DFT results

Compound & Space group & Case & Functional & Average DOS within approximately ±0.2 eV of the Fermi level [states/eV per atom] \\
\hline
(11$\bar{2}$0) VB$_3$ surface & R$\bar{3}$m & 7.3 Å film & DFT (r2SCAN) & 0.296 \\